Relaxed structures from a DFT study of In on Al's site at the Al core of the 30° Shockley partial in AlAs (F-43m)

They can include metastable forms and reference structures, such as a clean host or a free molecule. Learned potentials proposed many of the starting structures, and made any amorphous part.

The defect in the dipole's cell (Al287As288In, charge +3, net moment 1 μB), relaxed in r2SCAN:
576
Lattice="21.4726 -19.6914 0.9582 20.3661 19.6914 -0.876 0 0 16.0645" pbc="T T T"
As 12.512 9.41 -0.371
Al 14.848 10.22 -0.258
Al 28.764 10.244 -0.311
As 17.215 6.142 -0.2
As 24.181 6.137 -0.162
Al 19.536 6.953 -0.166
Al 26.483 6.966 -0.217
As 19.511 9.411 -0.189
As 26.461 9.414 -0.23
Al 21.829 10.226 -0.181
As 14.873 12.691 -0.243
As 21.832 12.684 -0.155
Al 17.209 13.503 -0.169
Al 24.146 13.502 -0.182
As 21.939 2.857 -0.075
Al 17.283 3.687 -0.129
Al 24.238 3.685 -0.095
As 17.27 15.971 -0.091
As 24.169 15.959 -0.112
Al 19.611 16.805 -0.063
Al 15.239 0.417 0.045
As 12.994 -0.459 0.127
As 19.763 -0.414 0.062
Al 22.067 0.404 0.056
Al 19.901 -2.868 0.175
Al 13.016 -2.92 0.279
Al 26.898 -2.887 0.251
As 29.338 -6.966 0.395
As 31.692 -3.616 0.398
Al 10.743 -6.301 0.46
Al 31.667 -6.124 0.488
As 10.778 -3.893 0.466
As 8.401 -7.01 0.591
Al 6.102 -2.899 0.703
Al 34.074 -2.936 0.767
As 6.148 -0.428 0.842
Al 3.91 0.444 0.943
As 41.263 -0.421 1.038
As 34.473 -0.493 1.058
Al 38.972 0.422 1.085
As 4.236 2.886 1.195
Al 6.599 3.682 1.267
Al 34.62 3.823 1.424
As 6.653 6.142 1.372
In 32.255 0.644 1.531
As 34.608 6.249 1.488
As 32.277 3.187 1.648
Al 8.999 6.922 1.557
Al 11.343 10.241 1.616
As 11.44 2.817 1.665
As 13.706 6.136 1.713
Al 29.946 7.021 1.668
As 29.94 9.459 1.68
As 9.595 -0.613 1.751
Al 13.763 3.676 1.789
Al 27.684 3.715 1.848
As 27.657 6.161 1.787
Al 16.036 6.951 1.793
Al 23.015 6.954 1.844
As 16.02 9.413 1.763
As 22.989 9.408 1.824
Al 18.347 10.226 1.816
Al 25.3 10.226 1.786
As 18.363 12.689 1.841
As 25.297 12.679 1.81
As 18.456 2.862 1.902
As 25.408 2.859 1.92
Al 20.768 3.681 1.92
As 20.704 6.135 1.851
Al 20.688 13.508 1.861
As 20.738 15.969 1.938
Al 23.061 16.804 1.922
Al 21.088 -15.98 2.147
As 30.041 -0.48 2.088
As 16.308 -0.413 2.108
As 23.261 -0.423 2.071
Al 11.786 0.404 2.054
Al 18.609 0.411 2.068
Al 25.554 0.409 2.058
As 18.762 -16.812 2.175
As 21.146 -13.523 2.233
Al 23.473 -12.708 2.248
As 21.082 -3.688 2.19
Al 16.439 -2.868 2.213
Al 23.394 -2.878 2.202
Al 16.559 -12.654 2.287
As 16.541 -10.211 2.321
As 23.49 -10.248 2.281
Al 18.857 -9.406 2.279
Al 25.818 -9.443 2.329
As 18.827 -6.953 2.267
As 25.806 -6.979 2.306
Al 14.183 -6.157 2.346
Al 21.143 -6.144 2.255
As 14.141 -3.702 2.306
As 28.09 -3.712 2.298
Al 28.132 -6.18 2.381
Al 9.563 -3.013 2.391
Al 30.419 -2.919 2.355
As 30.493 -10.289 2.475
Al 11.894 -9.436 2.457
As 11.881 -6.995 2.491
As 32.835 -6.963 2.526
Al 7.238 -6.202 2.609
Al 35.182 -6.192 2.72
As 7.253 -3.754 2.661
Al 7.498 0.414 2.729
As 35.236 -3.718 2.797
Al 37.594 -2.9 2.883
As 2.836 -0.423 2.958
Al 0.55 0.423 3.006
As 37.8 -0.433 3.082
Al 35.55 0.464 3.122
As 7.819 2.822 3.261
As 35.68 2.907 3.407
Al 33.445 7.019 3.525
Al 10.189 3.585 3.607
As 10.181 6.069 3.594
As 12.512 9.408 3.647
Al 31.074 3.836 3.698
As 31.115 6.256 3.674
Al 12.51 6.929 3.699
Al 28.774 10.255 3.701
As 14.943 2.856 3.837
As 17.209 6.133 3.816
Al 26.487 6.974 3.799
As 19.512 9.409 3.827
As 26.468 9.423 3.785
Al 14.846 10.219 3.762
Al 21.832 10.229 3.834
As 14.869 12.691 3.781
Al 24.162 13.512 3.832
As 21.945 2.858 3.939
As 28.846 2.894 3.865
Al 17.273 3.675 3.891
Al 24.241 3.687 3.92
As 24.187 6.14 3.852
Al 19.532 6.95 3.851
As 21.844 12.689 3.859
Al 17.205 13.5 3.85
As 17.259 15.967 3.93
As 24.216 15.976 3.901
Al 19.596 16.8 3.956
As 19.8 -0.418 4.071
As 26.704 -0.432 4.105
Al 15.084 0.409 4.082
Al 22.093 0.406 4.065
Al 28.96 0.457 4.086
As 22.222 -16.81 4.15
Al 17.64 -15.964 4.201
Al 24.558 -15.983 4.167
As 17.609 -3.692 4.217
As 24.575 -3.699 4.232
Al 19.914 -2.872 4.19
As 12.748 -0.427 4.19
As 17.678 -13.51 4.283
As 24.626 -13.525 4.259
Al 20 -12.692 4.25
Al 26.961 -12.718 4.329
As 20.005 -10.235 4.285
Al 15.381 -9.415 4.343
Al 22.328 -9.424 4.286
As 15.355 -6.967 4.338
As 22.307 -6.965 4.271
Al 24.63 -6.161 4.302
Al 17.665 -6.146 4.278
Al 12.958 -2.88 4.299
Al 26.893 -2.891 4.277
As 26.991 -10.252 4.351
As 13.07 -10.241 4.432
As 29.334 -6.969 4.414
As 31.681 -3.632 4.423
Al 29.326 -9.45 4.46
Al 10.688 -6.14 4.483
Al 31.663 -6.134 4.508
As 10.645 -3.654 4.496
As 8.394 -6.989 4.604
Al 6.174 -2.897 4.714
Al 34.046 -2.904 4.791
As 6.432 -0.433 4.808
Al 4.093 0.413 4.929
As 34.295 -0.418 5.08
As 41.21 -0.426 5.066
Al 38.931 0.427 5.121
As 4.266 2.869 5.201
Al 6.617 3.672 5.265
As 6.662 6.136 5.376
Al 34.603 3.795 5.455
As 34.595 6.224 5.517
Al 9.004 6.922 5.567
Al 11.345 10.244 5.633
Al 32.251 0.673 5.656
As 11.397 2.787 5.706
As 32.276 3.051 5.682
As 13.694 6.116 5.733
Al 29.94 7.031 5.698
As 29.938 9.465 5.696
Al 13.74 3.651 5.814
As 27.653 6.165 5.805
Al 16.028 6.939 5.809
As 16.018 9.404 5.778
As 22.988 9.406 5.839
Al 18.346 10.22 5.831
Al 25.299 10.222 5.802
As 25.292 12.673 5.83
As 18.462 2.861 5.915
As 25.401 2.86 5.938
Al 20.772 3.68 5.934
Al 27.677 3.719 5.872
As 20.705 6.134 5.865
Al 23.016 6.952 5.859
As 18.366 12.684 5.854
Al 20.691 13.506 5.873
As 20.745 15.968 5.944
Al 23.067 16.809 5.922
As 16.328 -0.42 6.06
As 23.242 -0.425 6.098
As 30.183 -0.418 6.116
Al 18.622 0.41 6.051
Al 25.53 0.408 6.092
As 18.752 -16.809 6.197
Al 21.08 -15.976 6.167
As 21.078 -3.692 6.213
Al 16.439 -2.874 6.212
Al 23.39 -2.881 6.223
As 21.142 -13.52 6.251
Al 16.548 -12.668 6.309
Al 23.469 -12.699 6.266
As 16.534 -10.221 6.345
As 23.491 -10.24 6.297
Al 18.852 -9.412 6.299
Al 25.82 -9.435 6.348
As 18.822 -6.958 6.289
As 25.813 -6.97 6.324
Al 14.186 -6.163 6.346
Al 21.139 -6.148 6.275
As 14.142 -3.71 6.284
As 28.106 -3.69 6.318
Al 11.659 0.389 6.272
Al 11.894 -9.441 6.44
As 11.883 -7.001 6.437
Al 28.141 -6.164 6.4
Al 30.437 -2.889 6.383
As 30.495 -10.289 6.49
As 32.835 -6.961 6.546
Al 7.233 -6.213 6.636
Al 9.537 -3.009 6.628
Al 35.175 -6.171 6.735
As 7.231 -3.77 6.714
As 35.22 -3.688 6.815
Al 37.582 -2.891 6.9
As 2.866 -0.416 6.903
Al 7.369 0.439 6.95
Al 0.573 0.423 6.975
As 37.735 -0.422 7.103
Al 35.465 0.47 7.179
As 9.541 -0.605 7.251
As 7.782 2.858 7.297
As 35.671 2.908 7.442
Al 33.433 7.033 7.547
Al 10.167 3.604 7.636
As 10.174 6.082 7.612
Al 31.082 3.807 7.722
As 31.115 6.236 7.684
Al 12.507 6.932 7.715
As 12.513 9.41 7.662
Al 28.763 10.245 7.718
As 14.966 2.858 7.849
As 17.216 6.14 7.831
Al 26.481 6.966 7.82
As 19.512 9.409 7.843
As 26.46 9.414 7.802
Al 14.848 10.222 7.772
As 14.874 12.694 7.785
Al 24.148 13.501 7.848
As 28.84 2.897 7.881
Al 17.284 3.686 7.903
Al 24.238 3.684 7.941
As 24.18 6.137 7.87
Al 19.537 6.952 7.866
Al 21.83 10.225 7.85
As 21.834 12.683 7.876
Al 17.21 13.504 7.861
As 17.273 15.97 7.934
As 24.171 15.958 7.918
As 21.939 2.856 7.958
Al 19.612 16.805 7.965
As 19.762 -0.415 8.093
As 26.718 -0.425 8.108
Al 15.239 0.417 8.077
Al 22.066 0.403 8.088
Al 28.981 0.463 8.086
As 22.232 -16.811 8.157
Al 17.631 -15.967 8.224
Al 24.568 -15.984 8.171
As 17.591 -3.686 8.235
As 24.579 -3.697 8.248
Al 19.9 -2.87 8.207
As 12.995 -0.46 8.159
As 17.675 -13.513 8.302
As 24.63 -13.526 8.266
Al 19.997 -12.694 8.268
Al 26.968 -12.726 8.338
As 20.006 -10.237 8.302
Al 22.328 -9.425 8.304
As 22.31 -6.966 8.288
Al 24.631 -6.158 8.318
Al 17.654 -6.142 8.295
Al 13.016 -2.921 8.311
Al 26.895 -2.883 8.294
As 26.994 -10.257 8.365
As 13.05 -10.215 8.45
Al 15.37 -9.409 8.361
As 15.34 -6.958 8.357
As 29.335 -6.967 8.431
As 31.686 -3.624 8.445
Al 29.327 -9.45 8.475
Al 10.743 -6.301 8.491
Al 31.663 -6.125 8.525
As 10.779 -3.893 8.497
As 8.401 -7.01 8.62
Al 6.104 -2.899 8.733
Al 34.044 -2.863 8.825
As 6.151 -0.428 8.871
Al 3.915 0.445 8.971
As 34.225 -0.386 9.147
As 41.259 -0.42 9.06
Al 38.965 0.421 9.107
As 4.239 2.886 9.225
Al 6.601 3.683 9.299
As 6.654 6.143 9.404
Al 34.576 3.791 9.485
As 34.593 6.224 9.53
Al 9.001 6.923 9.59
Al 11.345 10.243 9.649
As 11.441 2.817 9.697
As 32.258 3.052 9.708
As 13.706 6.135 9.745
Al 29.939 7.033 9.703
As 29.937 9.468 9.71
As 9.596 -0.613 9.782
Al 13.763 3.676 9.821
As 27.654 6.161 9.822
Al 16.037 6.949 9.824
As 16.021 9.412 9.791
Al 18.349 10.225 9.847
Al 25.299 10.227 9.819
As 25.296 12.68 9.842
As 18.456 2.862 9.935
Al 27.687 3.713 9.9
As 20.703 6.135 9.884
Al 23.015 6.954 9.877
As 22.989 9.409 9.856
As 18.365 12.688 9.87
Al 20.689 13.507 9.891
As 25.407 2.861 9.956
Al 20.768 3.68 9.953
As 20.741 15.969 9.965
Al 23.063 16.804 9.951
As 16.308 -0.413 10.14
As 23.25 -0.424 10.104
As 30.122 -0.428 10.112
Al 11.787 0.403 10.086
Al 18.609 0.411 10.1
Al 25.541 0.41 10.097
Al 32.26 0.681 10.146
As 18.763 -16.813 10.207
Al 21.088 -15.98 10.178
As 21.079 -3.691 10.223
Al 16.439 -2.868 10.245
Al 23.391 -2.879 10.236
As 21.146 -13.522 10.265
Al 16.544 -12.668 10.324
Al 23.473 -12.706 10.28
As 23.492 -10.246 10.313
Al 18.852 -9.412 10.312
As 18.824 -6.958 10.3
As 25.811 -6.974 10.34
Al 21.14 -6.147 10.288
As 14.141 -3.702 10.339
As 28.098 -3.696 10.334
As 16.535 -10.222 10.355
Al 25.82 -9.438 10.362
Al 14.182 -6.157 10.378
Al 28.137 -6.166 10.415
Al 9.563 -3.012 10.423
Al 30.422 -2.876 10.393
As 30.495 -10.287 10.508
Al 11.893 -9.435 10.49
As 11.88 -6.993 10.523
As 32.839 -6.962 10.559
Al 7.237 -6.2 10.639
Al 35.183 -6.18 10.742
As 7.253 -3.752 10.693
As 35.243 -3.706 10.811
Al 7.499 0.414 10.761
Al 37.602 -2.896 10.907
As 2.842 -0.423 10.983
Al 0.558 0.424 11.025
As 37.814 -0.433 11.096
Al 35.547 0.423 11.139
As 7.819 2.822 11.293
As 35.687 2.881 11.441
Al 10.189 3.585 11.639
As 10.181 6.069 11.626
Al 33.437 7.023 11.559
Al 31.1 3.86 11.725
As 31.105 6.277 11.7
Al 12.51 6.928 11.731
As 12.513 9.407 11.678
Al 28.77 10.263 11.731
As 17.209 6.134 11.848
Al 26.486 6.975 11.833
As 26.467 9.425 11.817
Al 14.848 10.217 11.788
As 14.874 12.687 11.799
As 14.943 2.856 11.869
As 28.867 2.885 11.898
Al 17.272 3.676 11.923
As 24.185 6.141 11.885
Al 19.532 6.951 11.884
As 19.512 9.411 11.859
Al 21.832 10.23 11.867
As 21.844 12.691 11.892
Al 17.208 13.499 11.879
Al 24.161 13.513 11.865
As 24.215 15.977 11.934
As 21.944 2.859 11.972
Al 24.241 3.688 11.955
As 17.267 15.964 11.955
Al 19.601 16.799 11.984
As 19.796 -0.418 12.104
As 26.693 -0.428 12.133
Al 15.084 0.41 12.114
Al 22.088 0.407 12.098
Al 28.961 0.428 12.107
As 22.226 -16.809 12.178
Al 17.634 -15.969 12.231
Al 24.561 -15.982 12.198
As 17.608 -3.692 12.249
Al 19.913 -2.872 12.223
As 12.748 -0.427 12.223
As 17.677 -13.514 12.315
As 24.629 -13.523 12.29
Al 19.998 -12.693 12.282
As 20.005 -10.236 12.317
Al 22.327 -9.424 12.318
As 22.307 -6.965 12.304
Al 24.63 -6.16 12.334
Al 17.665 -6.146 12.31
As 24.575 -3.699 12.265
Al 12.958 -2.879 12.331
Al 26.891 -2.883 12.309
Al 26.963 -12.715 12.36
As 26.994 -10.248 12.382
Al 15.38 -9.414 12.375
As 15.355 -6.966 12.37
As 29.34 -6.962 12.444
As 31.699 -3.618 12.447
As 13.071 -10.237 12.465
Al 29.329 -9.444 12.491
Al 10.687 -6.137 12.515
Al 31.669 -6.121 12.536
As 10.644 -3.651 12.528
As 8.392 -6.982 12.636
Al 6.173 -2.897 12.746
Al 34.073 -2.892 12.814
As 6.431 -0.433 12.84
Al 4.091 0.413 12.96
As 34.38 -0.436 13.136
As 41.234 -0.427 13.086
Al 38.961 0.426 13.127
Al 32.239 0.686 13.128
As 4.266 2.869 13.233
Al 6.616 3.672 13.298
As 6.662 6.136 13.408
Al 34.594 3.792 13.467
As 34.599 6.224 13.543
Al 9.004 6.923 13.599
As 11.396 2.787 13.738
As 32.286 3.035 13.686
Al 29.933 7.048 13.717
As 29.934 9.48 13.726
Al 11.345 10.244 13.663
Al 13.739 3.651 13.847
As 13.694 6.117 13.766
As 27.653 6.163 13.835
Al 16.028 6.941 13.841
As 16.017 9.405 13.809
Al 25.298 10.224 13.834
As 18.46 2.863 13.948
Al 27.687 3.712 13.89
As 20.705 6.136 13.899
Al 23.016 6.954 13.891
As 22.988 9.408 13.872
Al 18.345 10.222 13.863
As 18.364 12.686 13.887
As 25.291 12.675 13.863
Al 20.689 13.508 13.906
As 25.405 2.862 13.97
Al 20.771 3.681 13.967
As 20.743 15.97 13.978
Al 23.065 16.809 13.956
As 16.327 -0.419 14.093
As 23.237 -0.425 14.13
As 30.261 -0.379 14.109
Al 18.622 0.411 14.085
Al 25.523 0.41 14.114
As 18.761 -16.808 14.222
Al 21.084 -15.975 14.195
As 21.077 -3.691 14.245
Al 16.439 -2.872 14.245
As 21.146 -13.518 14.281
Al 16.548 -12.667 14.338
Al 23.471 -12.697 14.297
As 23.494 -10.238 14.329
Al 18.853 -9.411 14.331
As 18.823 -6.957 14.321
Al 21.139 -6.148 14.306
As 14.142 -3.708 14.316
As 28.12 -3.68 14.343
Al 23.389 -2.88 14.253
Al 11.658 0.39 14.305
As 16.536 -10.22 14.376
Al 25.823 -9.431 14.38
As 25.818 -6.965 14.355
Al 14.187 -6.161 14.377
Al 28.147 -6.155 14.429
Al 30.446 -2.845 14.388
As 30.496 -10.288 14.52
Al 11.893 -9.436 14.471
As 11.883 -6.996 14.468
As 32.838 -6.96 14.573
Al 7.233 -6.213 14.67
As 7.23 -3.769 14.748
Al 9.536 -3.009 14.661
Al 35.185 -6.191 14.757
As 35.245 -3.72 14.824
Al 37.599 -2.894 14.926
As 2.865 -0.415 14.937
Al 0.572 0.423 15.009
Al 7.366 0.439 14.983
As 37.812 -0.428 15.118
Al 35.559 0.47 15.144
As 9.54 -0.604 15.285
As 7.78 2.857 15.33
As 35.684 2.909 15.452
As 10.173 6.082 15.644
Al 33.436 7.04 15.566
Al 10.166 3.603 15.669
Al 31.085 3.829 15.689
As 31.113 6.256 15.696
Al 12.507 6.932 15.747
As 14.966 2.858 15.882
As 28.853 2.895 15.907
As 26.721 -0.428 16.124
Al 28.984 0.454 16.057
As 22.231 -16.81 16.189
Al 17.64 -15.964 16.248
Al 24.567 -15.985 16.203
As 17.682 -13.51 16.331
As 24.631 -13.526 16.298
Al 20.002 -12.692 16.298
As 20.009 -10.235 16.333
Al 22.33 -9.423 16.335
As 22.311 -6.965 16.319
Al 24.633 -6.158 16.348
Al 17.655 -6.14 16.327
As 17.592 -3.684 16.267
As 24.581 -3.697 16.277
Al 26.968 -12.726 16.37
As 26.995 -10.256 16.396
Al 15.372 -9.405 16.391
As 15.341 -6.955 16.389
As 13.052 -10.209 16.479
Al 29.329 -9.45 16.506
